| formula | symmetry | theory | result |
|---|---|---|---|
| wolframite indium orthotantalate | - | B3LYP | magnetic moment per atom 0.0 μB per atom |
| PdY2As2 (10-12) | P63mc | r2SCAN meta-GGA | surface energy 1.4 J/m^2 |